Calculated properties

Within SevenNet-l3i5 (machine-learned potential), delafossite InCuO₂ (R-3m, rhombohedral) is found to have a lowest Γ-point phonon frequency excluding acoustic modes (imaginary reported as negative) of 120.0 1/cm.
Ga₅P₄As (R3m, rhombohedral) was studied in PET-OMat-S (machine-learned potential), where its lowest Γ-point phonon frequency excluding acoustic modes (imaginary reported as negative) equals 50.95 1/cm.
Within GFN1-xTB (tight binding), fluorite-type NiSi₂ (ε_[001] = +1.2%, uniaxial) is found to have a lowest Γ-point phonon frequency excluding acoustic modes (imaginary reported as negative) of 167.9 1/cm.
Within DFT-PBE, half-Heusler BiNiSc ((001) in-plane biaxial strain of -1.6%) is found to have a lowest Γ-point phonon frequency excluding acoustic modes (imaginary reported as negative) of 172.1 1/cm.
hexagonal close-packed Pd was studied in GFN1-xTB (tight binding), where its lowest Γ-point phonon frequency excluding acoustic modes (imaginary reported as negative) equals 60.75 1/cm.
Within EAM (force field), TaW5 (Cmmm) is found to have a lowest Γ-point phonon frequency excluding acoustic modes (imaginary reported as negative) of 101.8 1/cm.
TiS (P63/mmc) was studied in vdW-DF-C09, where its lowest Γ-point phonon frequency excluding acoustic modes (imaginary reported as negative) equals 249.5 1/cm.
CoMn₂ (Fmmm, orthorhombic) was studied in DFT-PBEsol, where its lowest Γ-point phonon frequency excluding acoustic modes (imaginary reported as negative) equals -119.2 1/cm.
PdFe₂Ti (P4mm, tetragonal) was studied in MACE-MPA-0 (machine-learned potential), where its lowest Γ-point phonon frequency excluding acoustic modes (imaginary reported as negative) equals 130.5 1/cm.
Within PET-MAD-S 1.6 (machine-learned potential), Sc4IrCuZn2 (R-3m) is found to have a lowest Γ-point phonon frequency excluding acoustic modes (imaginary reported as negative) of 75.79 1/cm.
In3B3P4As2 (Cm) was studied in PET-OMAD-S (machine-learned potential), where its lowest Γ-point phonon frequency excluding acoustic modes (imaginary reported as negative) equals 47.99 1/cm.
wurtzite InN (P63mc) (+1.5% biaxial strain in the (0001) plane) was studied in DFT-PBEsol, where its lowest Γ-point phonon frequency excluding acoustic modes (imaginary reported as negative) equals 86.87 1/cm.